First-principles data

RPBE//rev-vdW-DF2 run on surface reaction W(CO)3_ads → W(CO)2_ads + CO_ads over W(110) (remark: this method puts whole depositions too far uphill) finished: reaction energy (each species adsorbed separately) = -0.16 eV
hybrid DFT (HSE06) run on 4H-CSi, pair made of substitutional Cl on the C site and substitutional vanadium on the Si site, on the hexagonal site of C and the hexagonal site of Si, net spin 2 μB at charge 0 and 3 μB at charge -1, in a metastable form at charge 0 (remark: the spin is unsure; depends on the cell's size) finished: mass-weighted displacement ΔQ between the charge states (0/-1) = 1.01 amu^½ Å, largest displacement of an atom between the charge states (0/-1) = 0.14 Å
HSE06 ΔSCF on r2SCAN+rVV10 geometries run on clean (-111) face of ZrO2 in the monoclinic phase, F atom (bonded to W; F-W 1.85 Å) of intact adsorbed WF6, coverage 0.75 per nm² (remark: its lab check passed, but had no case like this; at best metastable, as a reacted form is lower; less sure, as electrons probably drifted into a level that the hole pulls down) finished: core-level F 1s binding energy (from the vacuum level of the adsorbate-free surface, calibrated to one measured line) = 690.65 eV
LAK on r2SCAN geometries run on amorphous In-Zn oxide (In:Zn = 5:1), O atom (neighbours Zn at 1.96 Å (which has 4 O), In at 2.11 Å (5 O), In at 2.20 Å (4 O), In at 2.27 Å (6 O); 2.42 Å from the defect) at an O vacancy with one H 2.6 Å away (charge 0; as H on metal; the missing O was bonded to 3 In; the metals nearest to the vacant site are In at 2.0 Å, In at 2.1 Å, In at 2.3 Å, Zn at 3.3 Å and Zn at 3.3 Å) (remark: a learned potential made the glass; it may ionize in a larger cell; this form is never the stable one in HSE06) finished: net s spin on the atom (in its PAW sphere) = 0.010 electrons, net p spin on the atom (in its PAW sphere) = 0.072 electrons
ωB97X-D3(BJ) run on gas-phase addition of HF to RuO4 to form RuO3(OH)F (remark: a species has a lower, rearranged form) finished: H-F distance (broken bond, in the product) = 1.86 Å, H-F Mayer bond order (broken bond, in the product) = 0.03, Ru-F distance (new bond in the product) = 1.95 Å, Ru-F Mayer bond order (new bond in the product) = 0.70, H-O distance (new bond in the product) = 0.98 Å, H-O Mayer bond order (new bond in the product) = 0.93
r2SCAN+rVV10//rev-vdW-DF2 run on reaction CH3CH(CH3)OH* → CH3CH(CH2)OH* + H* on Ir(111) precovered with 1.9 hfac per nm², 1.61 nm² cell, hfac: hexafluoroacetylacetonate (remark: the same calculation in rev-vdW-DF2 missed its lab check on clean surfaces' barriers; any barrier to entering the layer is left out) finished: energy of the transition state relative to the gas-phase reactant = -0.79 eV
ωB97M-V/SMD//B3LYP-D4 run on intermediate in the aqueous cleavage of the Si-N bond of Si(OH)2F-NHSiH3 (a cluster model of silicon nitride) by H3PO4 with H3O⁺, 3 further explicit waters, etchant at 1 mol/L, its parts already together, associative path; at this point: adduct finished: Si-N Wiberg bond order (bond to the leaving group) = 0.53, intrinsic atomic orbital charge on the central Si = 1.92 e, intrinsic atomic orbital charge on the leaving N = -0.95 e
rev-vdW-DF2//r2SCAN+rVV10 run on initially bare InP(110), after adsorbing 2.7 Cl per nm², reaction Cl(g) → Cl(surface), 1.47 nm² cell (remark: r2SCAN+rVV10 missed its lab check on metals; a rebuilt layer, which a real surface needn't reach) finished: mean reaction energy (from zero up to this coverage) = -3.29 eV
DFT (r2SCAN) run on CuAu-I ordered InGaAs2 (P-4m2), Te on As's site next to a vacancy of In, an ordered alloy, in its lowest form at each charge (remark: one charge would lose its carrier to a band; not checked against measurements) finished: transition level above valence band (-1/-2) = 0.32 eV, pressure coefficient of the transition level's height above the valence band (-1/-2) = 2 meV/GPa, pressure coefficient of the transition level's depth below the conduction band (-1/-2) = 94 meV/GPa
HSE06 (relaxed in HSE06) run on N on O's site in amorphous In-Ga-Zn oxide (In:Ga:Zn = 2:3:1) (remark: a learned potential made the glass; not checked against measurements, and a related check on crystals missed) finished: standard deviation over sites of the transition level (+1/0) = 0.58 eV, standard deviation over sites of the transition level above valence band (+1/0) = 0.51 eV
rev-vdW-DF2 run on BH3* → BH2* + H* on Mo(321) precovered with 3.0 (CH3)3CN/nm², 1.67 nm² cell (remark: this method missed its lab check on clean surfaces' barriers; the layer rearranges into a lower form than its reference; the layer has a lower arrangement that the search missed; counts from the reactant's rearranged layer; the search may have missed a lower arrangement of the layer) finished: activation barrier from the adsorbed reactant = 0.01 eV, reverse activation barrier from the separately adsorbed products = 0.71 eV
r2SCAN+rVV10 run on β-Si3N4(0001) terminated with 6.0 NH2 and 6.0 NH groups per nm², reaction Co(CO)3(NO) → Co(CO)2(NO)* + CO (neutral ligand's displacement), 1.50 nm² cell finished: Bader charge of the reacting N atom at the transition state = -1.52 e, Bader charge of the reacting Co atom at the transition state = 0.83 e, Bader charge of the reacting C atom at the transition state = 1.07 e
PBEsol ΔSCF on r2SCAN+rVV10 geometries run on Ge(100)-p(2×2) (clean, buckled dimers), C atom (bonded to H and 2 C) of intact adsorbed hexafluoroacetylacetone (enol), coverage 0.78 per nm² (remark: its lab check passed, but had no case like this) finished: core-level C 1s binding energy (from the vacuum level of the adsorbate-free surface, calibrated to one measured line) = 289.31 eV
ωB97M-V//ωB97X-D3(BJ) run on reactant complex of the gas-phase protolysis Ti(N(CH3)2)2Cl2 + HCOOH → Ti(N(CH3)2)(HCOO)Cl2 + HN(CH3)2, singlet (remark: not checked against measurements) finished: enthalpy at 298 K relative to the separated reactants = -40.7 kJ/mol
DD-PBE0 on HSE06 geometries run on HfO4Zr (Pc, monoclinic), pair made of substitutional N on the O site and substitutional Ta on the Hf site, polar orthorhombic phase, Hf and Zr in alternate (001) planes, charge +1, spin 1/2, on the O site with 2 Hf and 1 Zr at a mean 2.11 Å, about C1 symmetry, nucleus: Hf with 6 O at 2.03 to 2.24 Å and 1 N at 2.25 Å, 2.25 Å from the atom with the most spin (remark: this charge is never the stable one) finished: net spin on the atom (in its Voronoi cell) = -0.006 electrons
r2SCAN+rVV10 run on α-cristobalite SiO2(101) surface with 4.9 single silanol groups per nm², band of the O-H stretch of weakly hydrogen-bonded OH bonded to Si (the lower in wavenumber of 2 such; one mode per cell) at the reacting site after the step Hf-O-H* + AlMe3 → Hf-O-AlMe2* + CH4 (earlier: HfCl4 binds at O-H and loses Cl as HCl, then H2O replaces the grafted group's Cl with OH, releasing HCl (three times)), 1.6 nm² cell (remark: such values missed their lab check in r2SCAN+rVV10; the product may have lower forms; rough for a hydrogen-bonded group) finished: anharmonic wavenumber (Morse estimate) = 3498 cm-1
rev-vdW-DF2 run on cyclo-C(CHCH3)CHCHCHCH adsorbed on Rh(100) (remark: this method missed its lab check) finished: adsorption energy (negative if bound) = -4.02 eV, formation energy (against CH4(g) and H2(g)) = 4.25 eV
r2SCAN with HSE06 band edges run on tetragonal BaO3Ti, substitutional Si on the O site, on the 1b site with 2 Ti neighbours at a mean 2.05 Å (remark: the perfect host is probably unstable at 0 K; a lower state may be missing; a charge may not be stable; a further charge may be stable) finished: highest stable charge = 6 e
r2SCAN+rVV10 with HSE06 band edges run on GaSb, substitutional Ag on the Ga site (remark: a further charge may be stable) finished: highest stable charge = 0.00 e, lowest stable charge = -2 e
DFT (r2SCAN) run on beta-Ga2O3 (C2/m), Li on Ga's site next to interstitial H, charge 0, at a 4-fold site of Ga, C1 symmetry, atom: the defect's H, with 1 O as neighbours finished: distance H···O (to the nearest acceptor that the O-H faces) = 2.25 Å, distance O···O (to the nearest acceptor that the O-H faces) = 3.04 Å, angle O-H···O (to the nearest acceptor that the O-H faces) = 139 degrees
DD-PBE0 on HSE06 geometries run on monoclinic HfO2 (P21/c, monoclinic), pair made of substitutional In on the Hf site and an interstitial Cu atom, charge +1, spin 1/2, about C1 symmetry, nucleus: O with 1 Cu at 1.91 Å, 2 Hf at 2.09 to 2.18 Å and 1 In at 2.24 Å, 1.91 Å from the atom with the most spin finished: isotropic ¹⁷O hyperfine coupling a = -41.7 MHz, axial ¹⁷O hyperfine coupling b (A∥ = a + 2b) = -15.6 MHz, quadrupole coupling eQVzz/h of ¹⁷O = -3.19 MHz, net spin on the atom (in its Voronoi cell) = 0.087 electrons
PBEsol on HSE06 geometries run on wurtzite GaN (P63mc), Mn on Ga's site next to interstitial F, charge +1, spin 1, about Cs symmetry (remark: may be spin-contaminated) finished: net spin on all the F atoms = 0.01 electrons, net spin on all the Ga atoms = 0.10 electrons, net spin on all the Mn atoms = 2.01 electrons, net spin on all the N atoms = -0.11 electrons
r2SCAN+rVV10 run on polar orthorhombic (Pca21) ZrO2 with Sr on 3.12% of the cation sites and Ta on 6.25% of the cation sites, stress-free, one quasi-random Zr29Ta2SrO64 cell, lowest unconstrained path found for polarization reversal in 32 formula units finished: volume per cation site (at the transition state) = 34.17 Å³, calculated band gap (at the transition state) = 4.3 eV
RPBE run on Co diffusion along the Σ13 (31-40)[0001] symmetric tilt grain boundary in hcp Ru (remark: the same calculation in r2SCAN missed its lab check) finished: activation energy including any defect formation (along [0001]) = 2.58 eV, activation energy including any defect formation (along [5-720]) = 2.92 eV, activation energy in the easiest direction minus the bulk's = -2.00 eV, activation energy in the easiest direction minus the bulk's, plus the segregation energy = -2.45 eV
LAK on r2SCAN geometries run on a-InGaZnO4, O atom (bonded to 1 In, 1 Ga and 2 Zn; 3.17 Å from the defect) at an O vacancy with one H 4.0 Å away (charge -1; as H on metal; the missing O was bonded to 1 In, 1 Ga and 1 Zn; the metals nearest to the vacant site are Ga at 1.4 Å, In at 1.7 Å, Zn at 2.2 Å, Zn at 3.3 Å and In at 3.5 Å) (remark: such values missed their lab check; a learned potential made the glass; metals trap two of the electrons, and in HSE06 such forms are almost never as stable as charge +1) finished: quadrupole coupling C_Q of ¹⁷O = 3.11 MHz
r2SCAN+rVV10 on rev-vdW-DF2 geometries run on adsorbate-free Al(111) surface, ordered monolayer of the thiol C6H6S (R-SH → RS* + ½ H2, R = phenyl), 4.84 molecules per nm², 2 per cell (remark: not checked against measurements) finished: work function of the uncoated surface = 4.16 eV
CCSD(T)//ωB97X-D3(BJ) run on protonolysis reaction Nb(CH3)3Cl2(g) + N2H4(g) → Nb(NH2NH)(CH3)3Cl(g) + HCl(g) (remark: the same calculation in ωB97M-V missed its lab check on activation energies; a lower saddle may exist; a far lower saddle may exist; its basis overbinds saddles with such heavy atoms, so the barrier is probably too low) finished: activation enthalpy at 298 K (from separated reactants, singlet path) = 26.4 kJ/mol
ωB97M-V/C-PCM//B3LYP-D4 with no outer waters run on the aqueous equilibrium [Hg(H2O)6]²⁺ + C5H7O2⁻ ⇌ [Hg(C5H7O2)(H2O)3]⁺ + 3 H2O, ligand, in any protonation state: acetylacetonate (remark: the same calculation in ωB97M-V/SMD missed its lab check) finished: log10 of the binding constant at 25 °C = 21.9
hybrid DFT (HSE06) run on OZn, pair made of substitutional Cu on the Zn site and an interstitial Li atom, charge +1, spin 1/2, about C1 symmetry, nucleus: Zn with 4 O at 1.90 to 2.03 Å and 1 Li at 2.42 Å, 3.49 Å from the atom with the most spin (remark: the isotropic part lacks core polarization) finished: principal ⁶⁷Zn hyperfine value (smallest in size) = -1.84 MHz, principal ⁶⁷Zn hyperfine value (middle in size) = -2.06 MHz, principal ⁶⁷Zn hyperfine value (largest in size) = -2.39 MHz
rev-vdW-DF2 run on SiHI2* on Si-terminated tetragonal WSi2(112) with I* preadsorbed at 5.6 nm⁻², 1.24 nm² cell (remark: the surface itself rearranges; the layer rearranges into a higher form than its reference, and a lower one may exist; the layer has a lower arrangement that the search missed; may include a further rebuilding of the surface) finished: net Bader charge on the adsorbate = -0.09 e, work function change on adsorption = -0.03 eV, highest harmonic wavenumber of the adsorbate = 2090 cm-1
hybrid DFT (HSE06) run on oxygen interstitial near the heterointerface of an amorphous Al2O3 film on amorphous SiO2, 0.9 Å into the amorphous Al2O3 from interface 2, bonded to 4 Al at charge +2, bonded to 4 Al at charge -2 (remark: one site in one model; a metastable level; the defect moves or rebonds away from this site; a charge may be bound only by the small cell; this method missed its lab check) finished: vertical level above valence band of amorphous Al2O3 (charge -1 to -2) = 3.09 eV, relaxation energy after the vertical transition (charge -1 to -2) = 1.95 eV, mass-weighted displacement ΔQ between the charge states (-1/-2) = 3.2 amu^½ Å
r2SCAN+rVV10 run on adsorbate-free α-Al2O3(0001), etch step HBr(g) → Br (on 1 Al) + H (on 1 O), with the surface's O-Al and O-Al formed (HBr splitting its H-Br bond, starting over Al and O), 1.37 nm² cell (remark: not checked against measurements; no saddle was found) finished: activation barrier (from the start of the path) = 0.00 eV